Computed values

Compound  Space group  Method  Result
PbUO4 (lead uranate)  Pbcm, orthorhombic  r2SCAN  electronic permittivity 5.51; ionic permittivity 28.9; refractive index 2.35; birefringence 0.063; reflectance below the gap 0.162; electronic polarisability 13.2 Å³ per formula unit
Sr2BaAs2  P-3m1, trigonal  HSE06  electronic permittivity 6.41; refractive index 2.53; birefringence 0.067; reflectance below the gap 0.188; electronic polarisability 27.5 Å³ per formula unit